First-principles data

When unstrained Fe0.25Ni0.75 (Pm-3m) is measured, the ordered moment is 3.1 μB (single crystal, for Fe, 300 K, atomically ordered, neutron scattering). At the DFT (LDA) level, rhombohedral Ni3Fe [R-3m] (+1% biaxial strain in the (11-20) plane) shows a mean density of states in a window of roughly ±0.2 eV centred on EF of 1.359 states/eV per atom, a mean Fermi speed of 2.542 10⁵ m/s, a spin polarization P close to the Fermi level of -51.37 % and a max. atomic spin moment ms of 2.231 Bohr magnetons.